hexagonal Na3HoSi2O7 in P6_3/m, no. 176 by r²SCAN => nearest neighbours (Si–O) 1.62 Å, nearest neighbours (Ho–O) 2.22 Å, nearest neighbours (Na–O) 2.26 Å
monoclinic Ca2CuP2 in C2/m, no. 12 by r²SCAN => nearest neighbours (P–P) 2.25 Å, nearest neighbours (Cu–P) 2.27 Å, nearest neighbours (Ca–P) 2.91 Å
monoclinic KUSe3S in P2_1/m, no. 11 by r2SCAN+rVV10 => nearest neighbours (Se–S) 2.23 Å, nearest neighbours (U–Se) 2.61 Å, nearest neighbours (K–Se) 3.27 Å
Cs3KCd2Sn2 in Pm by r²SCAN => nearest neighbours (Cd–Sn) 2.77 Å, nearest neighbours (K–Sn) 3.90 Å, nearest neighbours (Cs–Sn) 3.94 Å, nearest neighbours (Cs–K) 3.97 Å, nearest neighbours (Cs–Cs) 4.01 Å
tetragonal Mn5Sn7 in I4mm, no. 107 by r²SCAN => nearest neighbours (Mn–Sn) 2.66 Å
orthorhombic Ba2ScInS5 in Cmc2_1, no. 36 by r2SCAN+rVV10 => nearest neighbours (In–S) 2.40 Å, nearest neighbours (Sc–S) 2.46 Å, nearest neighbours (Ba–S) 3.11 Å
triclinic C13H19BO3 in P-1, no. 2 by r2SCAN+rVV10 => nearest neighbours (H–O) 0.98 Å, nearest neighbours (C–H) 1.08 Å, nearest neighbours (B–O) 1.35 Å, nearest neighbours (C–C) 1.39 Å, nearest neighbours (C–O) 1.41 Å
tetragonal SrPdP in I4_1md, no. 109 by r²SCAN => nearest neighbours (Pd–P) 2.41 Å, nearest neighbours (Sr–Pd) 3.20 Å
monoclinic C8H7IO in Cc, no. 9 by r2SCAN+rVV10 => nearest neighbours (C–H) 1.08 Å, nearest neighbours (C–O) 1.23 Å, nearest neighbours (C–C) 1.39 Å, nearest neighbours (C–I) 2.09 Å
Sr3Mg2Sn9 in Immm by r²SCAN => nearest neighbours (Sn–Sn) 3.02 Å, nearest neighbours (Mg–Sn) 3.07 Å, nearest neighbours (Sr–Sn) 3.48 Å
LaY3Ni2 in C2/m by r²SCAN => nearest neighbours (Ni–Ni) 2.43 Å, nearest neighbours (La–Ni) 2.74 Å, nearest neighbours (Y–Ni) 2.78 Å
cubic ZnTa4Te4Se4 in F-43m, no. 216 by r2SCAN+rVV10 => nearest neighbours (Ta–Se) 2.55 Å, nearest neighbours (Zn–Te) 2.55 Å
FePSe in Pmn21 by r²SCAN => nearest neighbours (Fe–P) 2.23 Å, nearest neighbours (P–Se) 2.36 Å
monoclinic U2S3I2 in C2/m, no. 12 by r2SCAN+rVV10 => nearest neighbours (U–S) 2.65 Å, nearest neighbours (U–I) 3.17 Å
orthorhombic Cs2KAlBi2 in Ibam, no. 72 by r2SCAN+rVV10 => nearest neighbours (Al–Bi) 2.85 Å, nearest neighbours (K–Bi) 3.50 Å, nearest neighbours (Cs–Bi) 3.79 Å
monoclinic CBTS in C2, no. 5 by r²SCAN => nearest neighbours (Cu–S) 2.22 Å, nearest neighbours (Sn–S) 2.42 Å, nearest neighbours (Ba–S) 3.27 Å